When a sheet of MnPSeS2 is calculated with SevenNet-l3i5 (machine-learned potential) (remark: not the ground state; doubtful: the cell and its end members may not have kept one structure), the E_mix (reference: MnPSe3 and MnPS3 sheets of the same type) is 6.381 meV per atom.